ordered Cd₀.₈Zn₀.₂S₀.₈Se₀.₂ (100) (space group Imm2, #44), film 8.1 angstroms in thickness; PET-OMAD-S (machine-learned potential); surface energy 0.39 J/m²
ordered W₀.₆₂₅Mo₀.₃₇₅ (101̄0) (space group R32, #155), film 4.1 angstroms in thickness; EAM (force field); surface energy 2.46 J/m²
H5 La2 (110) (space group I4₁/amd, #141), film 7.8 angstroms in thickness; r²SCAN (remark: doubtful: it includes the strain energy of another functional's geometry); surface energy 0.88 J/m²
Co1 S1 Se1 (001) (space group P2₁3, #198), film 8.3 angstroms in thickness; vdW-DF-cx (remark: doubtful: it includes the strain energy of another functional's geometry); surface energy 0.90 J/m²
Hf1 In3 Pd4 (100) (space group I4/mmm, #139), film 11.6 angstroms in thickness; HSE06 (remark: doubtful: it includes the strain energy of another functional's geometry); surface energy 1.14 J/m²
Ag1 In1 Se1 Te1 (112̄0) (space group R3m, #160), film 6.7 angstroms in thickness; PBEsol; surface energy 0.25 J/m²
C2 Ga2 Mo3 V1 (112̄0) (space group P3m1, #156), film 6.0 angstroms in thickness; r²SCAN; surface energy 2.48 J/m²
Ag2 Sn1 (100) (space group I4/mmm, #139), film 3.6 angstroms in thickness; r²SCAN; surface energy 0.69 J/m²
C2 Ga1 Ge1 V4 (112̄0) (space group P6̄m2, #187), film 7.3 angstroms in thickness; HSE06 (remark: doubtful: it includes the strain energy of another functional's geometry); surface energy 2.72 J/m²
Ba3Sr4 (space group I4/mmm), (101) surface, 14.2 Å film; r2SCAN+D4; surface energy 0.39 J/m²
Ge1 Mg2 Se4 (101) (space group I4̄2m, #121), film 15.7 angstroms in thickness; PET-OMat-S (machine-learned potential); surface energy 0.27 J/m²
Pt1 Sb1 Sr1 (112̄0) (space group P6̄m2, #187), film 4.5 angstroms in thickness; LDA (remark: doubtful: it includes the strain energy of another functional's geometry); surface energy 0.86 J/m²
Fe2 Ir1 (001) (space group Cmcm, #63), film 8.0 angstroms in thickness; r²SCAN (remark: not the ground state; doubtful: it includes the strain energy of another functional's geometry); surface energy 1.30 J/m²
Mg1 Nb2 S4 (001) (space group Pnnm, #58), film 5.0 angstroms in thickness; PET-MAD-S 1.6+D3(BJ) (machine-learned potential); surface energy 1.67 J/m²
Ga6P5Sb (space group Cm), (010) surface, 17.6 Å film; r²SCAN; surface energy 0.94 J/m²
Al1 Ni1 Sc2 (110) (space group P4/mmm, #123), film 9.1 angstroms in thickness; PBEsol; surface energy 1.50 J/m²
B12 U1 (001) (space group Fm3̄m, #225), film 3.7 angstroms in thickness; HISS (remark: doubtful: it includes the strain energy of another functional's geometry); surface energy 4.14 J/m²
CsLiCdO2 (space group P-1), (010) surface, 16.9 Å film; r2SCAN+D4 (remark: doubtful: it includes the strain energy of another functional's geometry); surface energy 0.65 J/m²
TiTa2 (space group I4/mmm), (110) surface, 13.9 Å film; PBEsol; surface energy 2.32 J/m²
ordered In₀.₅Al₀.₅As (112̄0) (space group P3m1, #156), film 16.6 angstroms in thickness; PBEsol; surface energy 0.56 J/m²
As2 Cu2 La1 Sr1 (112̄0) (space group P3̄m1, #164), film 8.3 angstroms in thickness; SG4 (remark: doubtful: it includes the strain energy of another functional's geometry); surface energy 1.16 J/m²
Ba2 H6 Os1 (111) (space group Fm3̄m, #225), film 13.8 angstroms in thickness; MACE-MPA-0 (machine-learned potential); surface energy 0.36 J/m²
LaPtGe3 (space group I4mm), (100) surface, 9.0 Å film; SevenNet-l3i5 (machine-learned potential); surface energy 0.62 J/m²
Ni3 Pt4 W2 (001) (space group C2/m, #12), film 15.1 angstroms in thickness; WC (remark: doubtful: it includes the strain energy of another functional's geometry); surface energy 2.86 J/m²